[r2SCAN meta-GGA] Sc2FeIn (P4/mmm, #123): computed band gap = 0.00 eV
[HSE06 hybrid DFT] MgGdAg (P-62m, #189) (remark: not the ground state): computed band gap = 0.00 eV